First-principles data

[LAK on r2SCAN geometries] a-InGaZnO4 cooled at a rate of 270 × 10¹² K/s, Zn atom (bonded to 5 O; 2.94 Å from the defect) at interstitial H (charge -1; as H on metal; nearest metals Ga at 1.6 Å, Zn at 3.0 Å, In at 3.0 Å, Zn at 3.1 Å and Ga at 3.2 Å) (remark: such values missed their lab check; a learned potential made the glass; usually not the lowest form at this charge; includes a lasting rearrangement of the glass): quadrupole coupling C_Q of ⁶⁷Zn = -24.9 MHz